Computed values

When manganese replacing magnesium (Mn_Mg) in ordered Mg0.125Zn0.875Se (space group No. 216) (atomically ordered alloy, growth limit most favourable to defect formation, manganese and magnesium chemical potentials of -1.87 and -2.8 eV, respectively, measured from the elements) is calculated with r2SCAN with HSE06 band edges (remark: not checked against measurements), the formation energy with Fermi level at valence band top (charge 0) is -0.01 eV and the formation energy with Fermi level in mid gap is -0.01 eV. When molybdenum replacing aluminum (Mo_Al) in ordered Ga0.5Al0.5Sb (space group No. 115) (atomically ordered alloy, growth limit most favourable to defect formation, molybdenum and aluminum chemical potentials of -0.18 and -0.48 eV, respectively, measured from the elements) is calculated with r2SCAN+rVV10 with HSE06 band edges (remark: the defect may not keep this charge in a larger cell; not checked against measurements), the formation energy with Fermi level at valence band top (charge -2) is 5.48 eV.